CuZnV₂O₆ (P1, triclinic) / r2SCAN+U / volume: 10 Å³ per atom
BiGa3O6 (P-3), no spin / r2SCAN+rVV10 / volume: 12 Å³ per atom